Ni7Fe10O24 (C2/m, no. 12) by r²SCAN, by a search for non-collinear orders => net moment with spins free to turn 0.00 μB per formula unit
Ga2Te (Pm, no. 6) by r²SCAN+rVV10 => density 5.60 g/cm³, energy above competing phases 178 meV/atom, cohesive energy 2.96 eV/atom, states at Fermi level 0.35 per eV per atom